Q: What does DFT-LDA give for AuCu (P-6m2)?
A: The DOS within ~0.2 eV of EF is 0.310 states/eV per atom and the mean Fermi speed is 11.01 10⁵ m/s.

Task: estimate the GGA-PBEsol result for hexagonal AgBiEu (P63/mmc, hexagonal) (remark: doubtful).
Answer: DOS within ~0.2 eV of EF 0.741 states/eV per atom and near-EF spin polarization 87.28 %

Task: estimate the GGA-PBEsol result for orthorhombic Al4Pt (Ccce, orthorhombic).
Answer: DOS within ~0.2 eV of EF 0.383 states/eV per atom

Task: estimate the GGA-PBE result for HgZn2In (F-43m).
Answer: DOS within ~0.2 eV of EF 0.364 states/eV per atom and mean Fermi speed 15.37 10⁵ m/s